{"compound": "IrAl", "space_group": "Pm-3m", "system": "Ge on Ir's site", "method": "RPBE on r²SCAN geometries", "remark": "not checked against measurements", "heat of solution of germanium (references: bulk Ge and bulk Ir) [eV]": 3.16}
{"compound": "4H-silicon carbide", "space_group": "P63mc", "system": "interstitial Pt atom, 4H, neutral charge state", "method": "DFT-HSE06", "remark": "from a small supercell, whose images affect the defect strongly", "distance between Pt and its nearest C neighbour [Å]": 1.98, "bond-stretching force constant k between Pt and its nearest C neighbor [eV/Å²]": 22.4, "distance between Pt and its 2nd closest neighboring C atom [Å]": 1.99, "radial Pt–C force constant k_r (2nd closest neighbouring C atom) [eV/Å²]": 20.6, "distance between Pt and its nearest Si neighbour [Å]": 2.11, "bond-stretching force constant k between Pt and its nearest Si neighbor [eV/Å²]": 24.2}
{"compound": "hexagonal lanthanum oxide", "space_group": "P-3m1", "system": "Ti incorporated on the La sublattice, charge 0, spin 1/2, about Cs symmetry, nucleus: La with 7 O at 2.34 to 2.73 Å, 3.42 Å from the atom with the most spin, mean of 2 alike", "method": "DD-PBE0 on HSE06 geometries", "remark": "hardly checked against measurements for such a metal; the isotropic part lacks core polarization", "¹³⁹La Fermi contact hyperfine coupling [MHz]": 1.86, "b(¹³⁹La) (A∥ = a_iso + 2b) [MHz]": -0.12}
{"compound": "SiHCl2 adsorbed on the I-precovered (5.6 nm⁻²), Si-terminated (112) surface of tetragonal MoSi2", "system": "periodic surface cell of 1.24 square nanometres", "method": "optB88-vdW//rev-vdW-DF2", "remark": "the same calculation in rev-vdW-DF2 missed its lab check on clean surfaces; the surface itself rearranges; the layer rearranges into a higher form than its reference, and a lower one may exist; an adsorbed state may be short-lived; the search may have missed a lower arrangement of the layer", "ΔΔE_ads vs. clean surface (positive = weaker binding) [eV]": 1.10}
{"compound": "rutile SnO2", "space_group": "P42/mnm", "system": "In on Sn's site, charge 0, spin 1/2, about Cs symmetry, nucleus: Sn with 6 O at 2.01 to 2.17 Å, 2.17 Å from the atom with the most spin", "method": "DD-PBE0 on HSE06 geometries", "remark": "the isotropic part lacks core polarization", "¹¹⁹Sn isotropic hyperfine parameter [MHz]": 102, "anisotropic ¹¹⁹Sn hyperfine coupling constant b (A∥ = a + 2b) [MHz]": 5.42}
{"compound": "amorphous In-Zn-O with In:Zn = 2:1", "system": "In atom (bonded to 6 O; 3.43 Å from the defect) at an O vacancy holding one H (charge +1; as H on metal; the missing O was bonded to 4 In; nearest metals In at 2.1 Å, In at 2.2 Å, In at 2.4 Å, In at 2.8 Å and Zn at 3.7 Å)", "method": "HSE06 on r²SCAN geometries", "remark": "such values missed their lab check, which had only other elements; a learned potential made the glass; the structure isn't a minimum in HSE06", "nuclear quadrupole interaction constant C_Q(¹¹⁵In) [MHz]": -254}
{"compound": "a-InGaZnO (In:Ga:Zn = 3:2:1)", "system": "O atom (neighbours Ga at 1.91 Å (which has 5 O), Zn at 1.97 Å (4 O), Ga at 1.98 Å (4 O), In at 2.23 Å (6 O); 2.34 Å from the defect) at an O vacancy (charge 0; the missing O was bonded to 1 In, 2 Ga and 1 Zn; nearest metals In at 1.6 Å, Ga at 1.6 Å, Ga at 2.7 Å, Zn at 3.1 Å and Ga at 3.2 Å), spectral broadening 1 eV, measured ZnO peak used as the energy calibration standard", "method": "r²SCAN with half a core hole", "remark": "not checked against measurements; a learned potential made the glass; the structure isn't a minimum in HSE06", "σ_peak (O K-edge absorption, 1st of 2 peaks) [Mb]": 1.28, "X-ray absorption cross-section σ at the 2nd of 2 O K-edge peaks [Mb]": 1.03}
{"compound": "hydroxylated bixbyite In2O3(111) substrate with 3.4 × 10¹⁴ bridging OH groups/cm²", "system": "C atom (in C2H6GaO; bonded to 3 H and C) of the adsorbed product of the step O-GaEt2* + H2O → O-GaEt(OH)* + C2H6 (earlier: GaEt3 binds at O-H and loses Et as C2H6), adsorption density 0.56 nm⁻²", "method": "r²SCAN on r²SCAN+rVV10 geometries", "remark": "the product may have lower forms", "ground-state Bader charge of C [e]": 0.04, "QTAIM charge of C in the presence of the core hole, including the hole's charge [e]": -1.08, "increase in the adsorbate's Bader electron population with the core hole (an overestimate of the charge transfer)": 0.13}
{"compound": "amorphous In-Ga-O with In:Ga = 3:1", "system": "O atom (bonded to 3 In and 1 Ga; 3.28 Å from the defect) at an O vacancy (charge 0; the missing O was bonded to 2 In and 1 Ga; nearest metals In at 1.9 Å, In at 2.1 Å, Ga at 2.1 Å, In at 3.4 Å and In at 3.5 Å)", "method": "LAK on r²SCAN geometries", "remark": "such values missed their lab check; a learned potential made the glass; it may ionize in a larger cell", "NQCC C_Q for ¹⁷O [MHz]": -2.81}
{"compound": "isolated Pd adatom on Cu(100)", "method": "r²SCAN+rVV10", "nearest Cu neighbor distance at the minimum-energy binding site [Å]": 2.47, "vertical distance above the outermost atom of the clean surface, at the minimum-energy site [Å]": 1.68, "net Bader charge at the lowest-energy adsorption site [e]": -0.28, "magnitude of the Hirshfeld atomic spin population N↑ − N↓ of the adatom at the minimum-energy site [μB]": 0.00}
{"compound": "magnesium oxide", "space_group": "Fm-3m", "system": "Re incorporated on the Mg sublattice, most stable configuration of each charge state", "method": "DD-r²SCAN", "remark": "the supercell may bias an open shell's anisotropy; not checked against measurements", "one third of the trace of the isotropic elastic dipole tensor, Tr(P)/3, in the +2 charge state with the Fermi energy at the valence-band edge (positive if the defect expands the lattice) [eV]": 6.7}
{"compound": "(111) CaF2 surface", "system": "reaction Ca(C2H5)* + F* → Ca vacancy + CaF(C2H5)(g) at a top Ca atom (originally bonded to 7 F), in-plane supercell area: 1.52 nm2", "method": "rev-vdW-DF2//r²SCAN+rVV10", "remark": "not checked against measurements", "ΔE_des of the etch product [eV]": 5.50}